crystal	space group	system	method	remark	result
InGa6P7	R3	neutral P vacancy (site 3 of 3), 28-atom cell	DFT-PBEsol	doubtful: the moment doesn't fit the electron count, so bands are partly filled on this k-mesh	total spin moment per cell 0.777 μ_B; maximum local spin moment 0.053 μ_B
ordered In0.2Al0.8N	Imm2, No. 44	neutral In vacancy, 50-atom host supercell	DFT-PBEsol	-	total spin moment per cell 3 μ_B; maximum local spin moment 0.513 μ_B
MgB4	Pnma, No. 62	Ta-on-Mg substitution, on 1 of 8 sublattice sites	DFT-PBEsol	doubtful: the moment doesn't fit the electron count, so bands are partly filled on this k-mesh	total spin moment per cell 0.703 μ_B; maximum local spin moment 0.243 μ_B
MnNiF6	R-3, No. 148	Ti-on-Mn substitution, on 1 of 4 sublattice sites	MVS	-	total spin moment per cell 17 μ_B; maximum local spin moment 3.046 μ_B
rock-salt YN	Fm-3m	Pb substituting for Y, 1 in 16	DFT-r2SCAN	doubtful	total spin moment per cell 0.926 μ_B; maximum local spin moment 0.171 μ_B
Mg3Cd3S2Se4	Cm, No. 8	neutral Mg vacancy (site 2 of 3), 36-atom host supercell	DFT (LDA)	doubtful: the moment doesn't fit the electron count, so bands are partly filled on this k-mesh	total spin moment per cell 1.413 μ_B; maximum local spin moment 0.188 μ_B
Fr2CuF6	Fm-3m	Ag substituting for Cu, 1 in 4	r2SCAN+rVV10	-	total spin moment per cell 4 μ_B; maximum local spin moment 0.666 μ_B
ordered Zn0.25Cd0.75Se	P-43m, No. 215	vanadium-on-Zn substitution, on 1 of 4 sublattice sites	DFT-PBEsol	-	total spin moment per cell 2.927 μ_B; maximum local spin moment 2.293 μ_B
cristobalite-like GeSe2	I-42d	Ta substituting for Ge, 1 in 10	vdW-DF2	-	total spin moment per cell 0.995 μ_B; maximum local spin moment 0.457 μ_B
ordered Mg0.5Hg0.5S	I-42d, No. 122	neutral Hg vacancy, 40-atom host supercell	SOGGA	doubtful: the moment doesn't fit the electron count, so bands are partly filled on this k-mesh	total spin moment per cell 1.852 μ_B; maximum local spin moment 0.164 μ_B
ordered USi0.5Ge0.5O4	C2, No. 5	-	DFT-PBEsol	-	total spin moment per cell 8 μ_B; maximum local spin moment 1.659 μ_B
CaAl2O4	P21/m	H substituting for O (site 3 of 4), 6.25% H	HLE17	-	total spin moment per cell 1 μ_B; maximum local spin moment 0.117 μ_B
MgBi2O6	P4_2/mnm, No. 136	Co-on-Bi substitution, on 1 of 8 sublattice sites	r2SCAN-L	-	total spin moment per cell 2.074 μ_B; maximum local spin moment 1.018 μ_B
TiPtSi	Pnma	Mn substituting for Pt, 1 in 8	DFT-r2SCAN	-	total spin moment per cell 3.063 μ_B; maximum local spin moment 3.051 μ_B
LaCu2InO4	P-3m1, No. 164	neutral Cu on the La site, 32-atom host supercell	DFT-PBEsol	-	total spin moment per cell 2 μ_B; maximum local spin moment 0.707 μ_B
Ca2ScBiO6	P2_1/c, No. 14	Sn-on-Bi substitution, on 1 of 4 sublattice sites	DFT (LDA)	-	total spin moment per cell 0.999 μ_B; maximum local spin moment 0.150 μ_B
CsCl-type CoSi	Pm-3m, No. 221	Nb-on-Co substitution, 6.25% Nb-doped	DFT-PBEsol	doubtful	total spin moment per cell 7.509 μ_B; maximum local spin moment 0.718 μ_B
ordered In0.125Ga0.75Al0.125N	P-4m2, No. 115	neutral Ga vacancy (site 2 of 2), 32-atom host supercell	DFT-r2SCAN	-	total spin moment per cell 3 μ_B; maximum local spin moment 0.510 μ_B
Cd2SnO4	Pbam, No. 55	Co-on-Cd substitution, on 1 of 8 sublattice sites	DFT-r2SCAN	-	total spin moment per cell 3 μ_B; maximum local spin moment 2.659 μ_B
Cd3SSe2	P3m1, No. 156	In-on-Cd substitution (site 3 of 6), on 1 of 18 sublattice sites	B3LYP	doubtful	total spin moment per cell 0.000 μ_B; maximum local spin moment 0.000 μ_B
ScAl2N3	I-4m2, No. 119	Fe-on-Al substitution, on 1 of 10 sublattice sites	TASK	-	total spin moment per cell 5 μ_B; maximum local spin moment 3.967 μ_B
ordered InP0.5As0.5	I2_12_12_1, No. 24	Hg-on-In substitution (site 2 of 3), on 1 of 16 sublattice sites	DFT-HSE06	doubtful	total spin moment per cell 0.000 μ_B; maximum local spin moment 0.000 μ_B
K2Cu3Se4O12	P-1, No. 2	neutral Se vacancy (site 1 of 2), 42-atom host supercell	r2SCAN+D4	-	total spin moment per cell 6 μ_B; maximum local spin moment 0.708 μ_B
AgBSe2	P1	Sb substituting for Se (site 2 of 4), 1 in 16	DFT-r2SCAN	-	total spin moment per cell 0.999 μ_B